Simulation summary

At the r²SCAN level, a (101̄) slab of Al₂GeO₅ in C2/c shows an E_surf of 1.48 J/m^2.
At the r²SCAN level, a (111) slab of Co₂P (dicobalt phosphide) in Fm3̄m (remark: on (111), nearest to Co) shows a r2SCAN H₂O(g) dissociative chemisorption barrier of 0.45 eV, a H₂O dissociation barrier relative to the adsorbed molecule at the r2SCAN level of 0.97 eV, a TS energy for H₂O bond scission calculated with the r2SCAN meta-GGA of 0.45 eV and a DFT-r2SCAN energy of side-by-side H₂O dissociation products of 0.09 eV.
According to r²SCAN, the rubidium hafnium nitride RbHf₆N₈ in P2/m has a bulk modulus of 111 GPa.
At the r²SCAN+rVV10 level, the cesium niobium antimonide CsNb₆Sb₆ in R3̄m shows a net magnetic moment μ of 0.00 μB/atom.